DFT results

* monoclinic CuF₂, (010) surface plane, 9.3 Å film: PBE (remark: doubtful) surface energy 0.55 J/m2
* MnSeO₃ [Pnma], (100) surface plane, 9.0 Å film: PET-OMat-S (machine-learned potential) (remark: not the ground state) surface energy 0.49 J/m2